Simulation summary

La4GePTe2 [P2/m, No. 10], neutral antisite tellurium on the germanium sublattice (TeGe), 32-atom supercell, elemental reference states
functional: HSE
remark: doubtful: it includes the strain energy of another functional's geometry
energy of formation: -1.4 eV